First-principles data

Q: What does r2SCAN+rVV10 give for orthorhombic ZnSiN2(010) grown on cubic Cu3NbS4(110)?
A: The work of separation is 0.888 J/m², the shortest distance across is 1.89 Å and the interface dipole is 0.415 eV.